First-principles data

## TiTa2NbS8 (P2/m)
r2SCAN+D3(BJ) results
shortest center-to-vertex distance in the Nb coordination polyhedron: 2.476 Å
maximum distance from Nb to its first-shell neighbors: 2.481 Å